First-principles data

r2SCAN+rVV10 gives triclinic C28H20Cl6N4 in P-1, #2 an energy above hull of 323 meV/atom, a cohesive energy of 5.02 eV/atom and a density of 1.60 g/cm³. r²SCAN predicts that orthorhombic VLa3CaO8 in Cmcm, #63 has an energy above hull of 0.0 meV/atom, a cohesive energy of 6.62 eV/atom and a density of 5.16 g/cm³. r²SCAN predicts that hexagonal V3CoS6 in P6322, #182 has a states at the Fermi level of 0.44 per eV per atom. r2SCAN+U shifted to the HSE06 gap gives triclinic Ti5VP6O24 in P1, #1 a refractive index at 589 nm (at 34° from c) of 1.10, a refractive index at 589 nm (at 56° from a) of 1.83 and a refractive index at 589 nm (at 56° from c) of 1.85.